First-principles data

HSE06 on r²SCAN+rVV10 geometries gives polar orthorhombic (Pca21) ZrO$_{2}$ with Sn on 3.12% of the cation sites (unstressed, one Zr$_{31}$SnO$_{64}$ SQS, uniform polarization inversion, SA-type oxygen displacement across the cation planes, Pbcm structure on the path) (remark: not checked against measurements) a ferroelectric switching barrier of 164.1 meV per formula unit. r²SCAN+rVV10 gives orthorhombic Pca2_1 HfO$_{2}$:Zr with Zr on 25% of cation sites and the dopants put into adjacent cation planes in turn, the planes normal to the polar phase's c axis (unstressed, Hf$_{24}$Zr$_{8}$O$_{64}$ simulation cell, polarization switching of 32 f.u. along the lowest unconstrained path identified) (remark: not checked against measurements) a ferroelectric switching barrier of 59.1 meV per formula unit. DFT (PBEsol) gives polar orthorhombic (Pca21) HfO$_{2}$ with Si on 6.25% of the cation sites ((111) thin film, in-plane biaxial strain -1%, one Hf$_{30}$Si$_{2}$O$_{64}$ quasirandom supercell, homogeneous ferroelectric switching along the polar/spacer layer-exchange path) (remark: not checked against measurements; another path to the same state is lower) a ferroelectric switching barrier of 35.1 meV per formula unit. HSE06 on r²SCAN+rVV10 geometries gives Nd-doped wurtzite AlN with Nd on 8.33% of cation sites (stress-free, single Al$_{44}$Nd$_{4}$N$_{48}$ special quasirandom structure, collective polarization reversal through the hexagonal-BN-like intermediate) (remark: not checked against measurements) a ferroelectric switching barrier of 253.9 meV per formula unit. DFT (PBEsol) gives polar orthorhombic (Pca21) Hf$_{0.5}$Zr$_{0.5}$O$_{2}$ with Te on 3.12% of the cation sites (σ = 0, Zr$_{16}$Hf$_{15}$TeO$_{64}$ SQS (one configuration), lowest path found for P reversal of 32 f.u., no constraint on the path) (remark: not checked against measurements) a ferroelectric switching barrier of 56.7 meV per formula unit. r2SCAN meta-GGA gives wurtzite AlN with In on 8.33% of the cation sites ((0001) film at +2% biaxial strain, one quasi-random Al44In4N48 cell, lowest unconstrained path found for polarization reversal in 48 formula units) (remark: not checked against measurements) a ferroelectric switching barrier of 82.6 meV per formula unit. r²SCAN+rVV10 gives polar orthorhombic (Pca21) Hf0.5Zr0.5O2 with Ga on 3.12% of the cation sites and Ta on 3.12% of the cation sites (stress-free, one quasi-random Hf15Zr15GaTaO64 cell, lowest unconstrained path found for polarization reversal in 32 formula units) (remark: not checked against measurements) a ferroelectric switching barrier of 40.4 meV per formula unit. r2SCAN meta-GGA gives wurtzite AlN alloyed with Mg and Si at 16.7% and 16.7% of the cation sites, respectively (σ = 0, Al$_{32}$Mg$_{8}$Si$_{8}$N$_{48}$ SQS (one configuration), lowest path found for P reversal of 48 f.u., no constraint on the path) (remark: not checked against measurements) a ferroelectric switching barrier of 79.9 meV per formula unit.